Simulation summary

## orthorhombic Nd4Zn12PbSnGe4 (space group Pmm2)
DFT-r2SCAN results
mean linear thermal expansion at 300 K in the full quasi-harmonic approximation by r2SCAN: 22.8 10⁻⁶/K
share of the positive part of the expansion at 300 K that modes with a negative Grüneisen parameter cancel, by r2SCAN: 0.00 %
product of Young's modulus and the square of r2SCAN's mean linear expansion at 300 K: 45.4 J/(m³ K²)

## tetragonal Hf2Ni (space group I4/mcm)
DFT-r2SCAN results
mean linear thermal expansion at 300 K in the full quasi-harmonic approximation by r2SCAN: 10.6 10⁻⁶/K
share of the positive part of the expansion at 300 K that modes with a negative Grüneisen parameter cancel, by r2SCAN: 0.00 %
thermal stress on silicon for each kelvin (from the expansion by r2SCAN): 0.87 MPa/K

## Li4ZnGa2 (space group R3m)
DFT-r2SCAN results
mean linear thermal expansion at 300 K in the full quasi-harmonic approximation by r2SCAN: 34.3 10⁻⁶/K
share of the positive part of the expansion at 300 K that modes with a negative Grüneisen parameter cancel, by r2SCAN: 0.00 %
product of Young's modulus and the square of r2SCAN's mean linear expansion at 300 K: 76.9 J/(m³ K²)

## WPt3 (space group P63/mmc)
DFT-r2SCAN results
mean linear thermal expansion at 300 K in the full quasi-harmonic approximation by r2SCAN: 8.2 10⁻⁶/K
share of the positive part of the expansion at 300 K that modes with a negative Grüneisen parameter cancel, by r2SCAN: 0.00 %
thermal stress on silicon for each kelvin (from the expansion by r2SCAN): 2.31 MPa/K

## rhombohedral YMo(BO3)2 (space group R-3)
DFT-r2SCAN results
mean linear thermal expansion at 300 K in the full quasi-harmonic approximation by r2SCAN: 2.9 10⁻⁶/K
share of the positive part of the expansion at 300 K that modes with a negative Grüneisen parameter cancel, by r2SCAN: 22 %

## hexagonal Hf8Ti3Ta5Al12 (space group P6mm)
DFT-r2SCAN results
mean linear thermal expansion at 300 K in the full quasi-harmonic approximation by r2SCAN: 7.6 10⁻⁶/K
share of the positive part of the expansion at 300 K that modes with a negative Grüneisen parameter cancel, by r2SCAN: 0.00 %

## hexagonal MgCu3 (space group P63/mmc)
DFT-r2SCAN results
mean linear thermal expansion at 300 K in the full quasi-harmonic approximation by r2SCAN: 20.5 10⁻⁶/K
share of the positive part of the expansion at 300 K that modes with a negative Grüneisen parameter cancel, by r2SCAN: 0.00 %

## BeAl31As32 (space group P-43m)
DFT-r2SCAN results
mean linear thermal expansion at 300 K in the full quasi-harmonic approximation by r2SCAN: 4.8 10⁻⁶/K
share of the positive part of the expansion at 300 K that modes with a negative Grüneisen parameter cancel, by r2SCAN: 19 %